First-principles data

According to PBE, C<sub>3</sub>GeSi<sub>2</sub> (space group P3m1) (remark: doubtful: it includes the strain energy of another functional's geometry) has a formation energy from the elements of -0.03 eV atom⁻¹.
At the PBE+D3(BJ) level, ordered Ge<sub>0.5</sub>Si<sub>0.5</sub>O<sub>2</sub> (space group P6<sub>3</sub>) (remark: doubtful: it includes the strain energy of another functional's geometry) shows a formation energy from the elements of -2.16 eV atom⁻¹.
At the PBE level, O<sub>6</sub>Pb<sub>2</sub>SnTi (space group R3m) (remark: doubtful: it includes the strain energy of another functional's geometry) shows a formation energy from the elements of -1.77 eV atom⁻¹.
According to MACE-MPA-0 (machine-learned potential), Cd3HgTe4 (space group Pm) has a formation energy from the elements of -0.42 eV atom⁻¹.